Calculated properties

RbIn5S8 (space group C2/m, monoclinic), I-on-S substitution (I_{S}) (site 4 of 4), 1 of 16 replaced
functional: r²SCAN+SOC
remark: doubtful: it includes the strain energy of another functional's geometry
substitution energy: 1.16 eV

InAl5P4Sb2 (space group P3m1, trigonal), Se-on-Sb substitution (Se_{Sb}) (next to 1 Al and 3 In), 1 of 6 replaced
functional: r2SCAN
substitution energy: -0.95 eV

tungsten diarsenide (WAs2) (space group C2/m, monoclinic), vanadium-on-W substitution, 1 of 12 replaced
functional: HSE06
substitution energy: -1.17 eV

LaIrPdAs2 (space group P4/nmm, tetragonal), Sr-on-La substitution (Sr_{La}), 1 of 8 replaced
functional: optB88-vdW
remark: doubtful: it includes the strain energy of another functional's geometry
substitution energy: 0.97 eV

ZrOsAs (space group P31m, trigonal), Sb-on-As substitution (Sb_{As}) (next to 6 Os and 3 Zr), 1 of 9 replaced
functional: rSCAN
remark: doubtful: it includes the strain energy of another functional's geometry
substitution energy: 0.95 eV

Pt3Ni2CuAl6 (space group P2/m, monoclinic), Au-on-Ni substitution (Au_{Ni}), 1 of 4 replaced
functional: r2SCAN
remark: doubtful: it includes the strain energy of another functional's geometry
substitution energy: 0.86 eV

Pt2B (space group P6_3/mmc, hexagonal), Au-on-Pt substitution (Au_{Pt}), 1 of 16 replaced
functional: PBEsol
substitution energy: 0.65 eV

TiNbWCo9 (space group Amm2, orthorhombic), Ir-on-Co substitution (Ir_{Co}) (next to 8 Co, 2 Nb and 2 W), 1 of 18 replaced
functional: LDA
remark: doubtful: it includes the strain energy of another functional's geometry
substitution energy: -0.14 eV

ZrTiSn (space group P4/nmm), Ta substituting for Zr, 1 in 8
functional: r²SCAN+rVV10+SOC
remark: doubtful: it includes the strain energy of another functional's geometry
substitution energy: 1.53 eV

Rb2Zn3S4 (space group Ibam, orthorhombic), Sb-on-S substitution (Sb_{S}), 1 of 16 replaced
functional: r²SCAN+D3(BJ)
substitution energy: 3.27 eV

B2 IrAl, Pb-on-Ir substitution (Pb_{Ir}), 1 of 16 replaced
functional: LDA
remark: doubtful: it includes the strain energy of another functional's geometry
substitution energy: 5.65 eV

CuAu-ordered CuInS2 (space group P-4m2), Bi substituting for S, 1 in 16
functional: r2SCAN
substitution energy: 2.42 eV

NbAu3 (space group P4/mmm), Ag substituting for Au (next to 8 Au and 4 Nb), 1 in 24
functional: r2SCAN
substitution energy: 0.39 eV

YbCuSb (space group P63/mmc), Zn substituting for Cu, 1 in 8
functional: r2SCAN
remark: doubtful
substitution energy: 0.53 eV

Nb6CN5 (space group P-6m2, hexagonal), O-on-N substitution (O_{N}) (site 2 of 3), 1 of 20 replaced
functional: SevenNet-l3i5 (machine-learned potential)
substitution energy: -1.39 eV

Hf3AlCN (space group P-3m1), B substituting for C, 1 in 8
functional: HSE06
remark: doubtful: it includes the strain energy of another functional's geometry
substitution energy: 1.32 eV